Relaxed structures from a DFT study of Si3Ge (P-4m2) with Sb on 1.04% of the Si sites (3.8×10²⁰ cm⁻³); ordered alloy, periodic array of neutral dopants, site beside 2 Si and 2 Ge, at the undoped r2SCAN lattice

They can include metastable forms, forms that only their symmetry keeps from distorting, and reference structures, such as a clean host or a free molecule. Many lattices were held, and may come from another functional.

A doped cell (32 Ge, 1 Sb and 95 Si atoms), relaxed in r2SCAN on the undoped crystal's lattice:
128
Lattice="7.7711 7.7711 10.9852 7.7711 -7.7711 -10.9852 -7.7711 7.7711 -10.9852" pbc="T T T"
Si 1.955 -0.029 -17.852
Ge 0 0.002 -16.464
Ge 0 3.883 -16.464
Si 3.883 -1.945 -15.074
Si 0 1.943 -15.062
Si 3.885 1.943 -15.067
Si 1.944 -1.941 -13.731
Si -1.944 1.943 -13.727
Si 1.944 1.943 -13.727
Si -1.944 5.827 -13.731
Si 1.944 5.827 -13.731
Si 5.79 -3.875 -12.425
Si 1.941 0 -12.389
Si 5.825 0.002 -12.39
Si -1.941 3.886 -12.389
Si 1.941 3.886 -12.389
Si 5.825 3.883 -12.39
Ge 3.875 -3.875 -10.983
Ge 0 0.001 -10.983
Ge 3.884 0.003 -10.987
Ge -3.883 3.882 -10.987
Ge 0 3.885 -10.983
Ge 3.883 3.882 -10.987
Ge -3.875 7.761 -10.983
Ge 0 7.769 -10.982
Ge 3.875 7.761 -10.983
Sb 7.771 -5.828 -9.594
Si 3.879 -1.935 -9.58
Si 7.771 -1.899 -9.56
Si 0 1.943 -9.579
Si 3.885 1.943 -9.58
Si 7.771 1.943 -9.578
Si -3.879 5.821 -9.58
Si 0 5.827 -9.58
Si 3.879 5.821 -9.58
Si 7.771 5.784 -9.56
Si 1.94 -1.941 -8.238
Si 5.817 -1.936 -8.238
Si -1.943 1.943 -8.239
Si 1.943 1.943 -8.239
Si 5.828 1.943 -8.241
Si -5.817 5.821 -8.238
Si -1.94 5.827 -8.238
Si 1.94 5.827 -8.238
Si 5.817 5.821 -8.238
Si -1.923 9.714 -8.232
Si 1.923 9.714 -8.232
Si -5.669 9.714 -8.129
Si 5.669 9.714 -8.129
Si 5.816 -3.856 -6.866
Si 9.726 -3.856 -6.866
Si 1.943 0.001 -6.899
Si 5.828 0.005 -6.894
Si 9.714 0.005 -6.894
Si -1.943 3.885 -6.899
Si 1.943 3.885 -6.899
Si 5.828 3.88 -6.894
Si 9.714 3.88 -6.894
Si 5.816 7.742 -6.866
Si -1.939 7.768 -6.898
Si 1.939 7.768 -6.898
Ge 3.884 -0.001 -5.494
Ge 7.771 0 -5.493
Ge -3.884 3.887 -5.494
Ge 0 3.887 -5.498
Ge 3.884 3.887 -5.494
Ge 7.771 3.886 -5.493
Ge -3.871 7.767 -5.479
Ge 0 7.772 -5.491
Ge 3.871 7.767 -5.479
Ge -3.871 11.661 -5.479
Ge 0 11.656 -5.491
Ge 3.871 11.661 -5.479
Si 3.888 -1.941 -4.088
Si 7.771 -1.938 -4.083
Si 11.654 -1.941 -4.088
Si 0 1.943 -4.099
Si 3.892 1.943 -4.093
Si 7.771 1.943 -4.089
Si 11.65 1.943 -4.093
Si 0 5.827 -4.092
Si 3.888 5.826 -4.088
Si 7.771 5.823 -4.083
Si 0 9.714 -4.087
Si 3.886 9.714 -4.082
Si -1.942 1.943 -2.762
Si 1.942 1.943 -2.762
Si -1.949 5.842 -2.76
Si 1.949 5.842 -2.76
Si -1.949 13.585 -2.76
Si 1.949 13.585 -2.76
Si 5.83 1.943 -2.747
Si 9.712 1.943 -2.747
Si 5.827 5.83 -2.746
Si -1.942 9.714 -2.746
Si 1.942 9.714 -2.746
Si 1.981 -0.01 -1.439
Si 5.835 -0.001 -1.409
Si 9.708 -0.001 -1.409
Si 13.561 -0.01 -1.439
Si 1.981 3.896 -1.439
Si 5.835 3.886 -1.409
Si 9.708 3.886 -1.409
Si 1.946 7.773 -1.404
Si 5.83 7.771 -1.404
Si 1.946 11.654 -1.404
Ge 0 4.06 -0.125
Ge 0 15.368 -0.125
Ge 3.896 3.896 0.002
Ge 7.771 3.887 0.003
Ge 0 7.788 -0.005
Ge 3.888 7.774 -0.001
Ge 0 11.639 -0.005
Si 3.932 1.943 1.391
Si 7.771 1.943 1.402
Si 11.61 1.943 1.391
Si 3.892 5.836 1.405
Si 7.771 5.83 1.406
Si 3.886 9.714 1.405
Si 1.954 5.835 2.747
Si 5.831 5.83 2.747
Si 1.943 9.714 2.744
Si 5.832 3.889 4.087
Si 9.71 3.889 4.087
Si 5.828 7.772 4.086
Ge 3.887 7.77 5.491
Ge 7.771 7.769 5.487
Si 7.771 5.83 6.893

A doped cell (32 Ge, 1 Sb and 95 Si atoms), relaxed in r2SCAN on the undoped crystal's lattice:
128
Lattice="7.7711 7.7711 10.9852 7.7711 -7.7711 -10.9852 -7.7711 7.7711 -10.9852" pbc="T T T"
Si 1.943 -0.164 -17.766
Ge -0.036 3.896 -16.446
Si 3.89 -1.958 -15.059
Si 0.001 1.943 -15.058
Si 3.884 1.943 -15.058
Si 1.943 -1.942 -13.727
Si 1.943 1.943 -13.721
Si 1.943 5.827 -13.727
Si 5.814 -3.881 -12.404
Si 1.943 -0.001 -12.386
Si 5.826 -0.002 -12.39
Si -1.94 3.887 -12.39
Si 1.943 3.887 -12.386
Si 5.826 3.887 -12.39
Ge 3.882 -3.881 -10.985
Ge 0 0.001 -10.984
Ge 3.885 0.001 -10.984
Ge 0 3.884 -10.984
Ge 3.885 3.884 -10.984
Ge -3.875 7.735 -11.017
Ge 0.003 7.767 -10.985
Ge 3.882 7.767 -10.985
Si 7.607 -5.828 -9.697
Si 3.882 -1.941 -9.581
Si 7.761 -1.932 -9.579
Si 0 1.943 -9.579
Si 3.885 1.943 -9.579
Si 7.771 1.943 -9.578
Si -3.875 5.818 -9.579
Si 0.003 5.826 -9.581
Si 3.882 5.826 -9.581
Si 7.761 5.818 -9.579
Si 1.943 -1.942 -8.238
Si 5.822 -1.936 -8.239
Si -1.942 1.943 -8.239
Si 1.943 1.943 -8.239
Si 5.828 1.943 -8.239
Si -1.936 5.822 -8.239
Si 1.943 5.828 -8.238
Si 5.822 5.822 -8.239
Si -1.897 9.714 -8.224
Si 5.783 9.714 -8.224
Si 5.818 -3.875 -6.899
Si 1.943 0 -6.899
Si 5.826 0.003 -6.897
Si 9.714 0.02 -6.891
Si -1.941 3.882 -6.897
Si 1.943 3.885 -6.899
Si 5.826 3.882 -6.897
Si 9.714 3.866 -6.891
Si -1.932 7.761 -6.899
Si 1.943 7.771 -6.9
Si 5.818 7.761 -6.899
Si 9.714 -3.721 -6.78
Ge 0.001 0 -5.494
Ge 3.884 0 -5.494
Ge 7.767 0.003 -5.493
Ge -3.881 3.882 -5.493
Ge 0.001 3.885 -5.494
Ge 3.884 3.885 -5.494
Ge 7.767 3.882 -5.493
Ge -3.849 7.76 -5.46
Ge 0.007 7.771 -5.488
Ge 3.879 7.771 -5.488
Ge 7.735 7.76 -5.46
Ge -3.849 11.668 -5.46
Ge 0.007 11.657 -5.488
Ge 3.879 11.657 -5.488
Si 3.887 -1.94 -4.088
Si 7.766 -1.928 -4.074
Si 11.661 -1.928 -4.074
Si -0.001 1.943 -4.092
Si 3.887 1.943 -4.092
Si 7.772 1.943 -4.087
Si 11.656 1.943 -4.087
Si -0.002 5.826 -4.088
Si 3.887 5.826 -4.088
Si 7.766 5.814 -4.074
Si 0.001 9.714 -4.087
Si 3.885 9.714 -4.087
Si -1.942 1.943 -2.751
Si 1.943 1.943 -2.756
Si 5.827 1.943 -2.751
Si 1.943 5.834 -2.752
Si 5.827 -1.944 -2.746
Si 9.714 1.943 -2.746
Si -1.941 5.83 -2.746
Si 5.827 5.83 -2.746
Si -1.938 9.714 -2.741
Si 1.943 9.714 -2.746
Si 5.823 9.714 -2.741
Si 1.943 0.001 -1.42
Si 5.843 -0.005 -1.419
Si 9.714 0.001 -1.406
Si 13.585 -0.005 -1.419
Si 1.943 3.884 -1.42
Si 5.843 3.89 -1.419
Si 9.714 3.885 -1.406
Si 1.943 7.772 -1.406
Si 5.831 7.77 -1.404
Si 1.943 11.656 -1.406
Ge -0.011 3.922 -0.032
Ge 3.896 3.922 -0.032
Ge 7.774 3.89 0.001
Ge -0.001 7.778 -0.004
Ge 3.886 7.778 -0.004
Ge -0.001 11.65 -0.004
Ge 3.886 11.65 -0.004
Ge -0.011 15.506 -0.032
Si 4.05 1.943 1.288
Si 7.791 1.943 1.398
Si 11.637 1.943 1.398
Si 3.896 5.839 1.406
Si 7.774 5.83 1.404
Si 3.886 9.714 1.407
Sb 1.943 1.943 2.746
Si 9.714 1.943 2.748
Si 5.835 5.835 2.746
Si 1.943 5.874 2.731
Si 1.943 9.714 2.745
Si 1.943 13.554 2.731
Si 5.839 3.896 4.086
Si 9.714 3.886 4.085
Si 5.83 7.774 4.088
Ge 3.89 7.774 5.492
Si 7.77 5.831 6.897
Si 5.83 5.827 8.239
Si 9.714 5.823 8.233
